First-principles data

β-Ga2O3 (space group C2/m), defect pair of a carbon-on-oxygen substitution and a calcium-on-gallium substitution, charge 0, spin 1/2, on the O site with 3 Ga at a mean 1.91 Å and the Ga site with 6 O at a mean 2.00 Å, about C1 symmetry, nucleus: Ga with 5 O at 1.99 to 2.08 Å and 1 C at 2.06 Å, 2.06 Å from the atom with the most spin
functional: HSE06
remark: the isotropic part lacks core polarization
principal ⁶⁹Ga hyperfine value (smallest in size): -41.5 MHz
principal ⁶⁹Ga hyperfine value (middle in size): -57.4 MHz
principal ⁶⁹Ga hyperfine value (largest in size): -61.3 MHz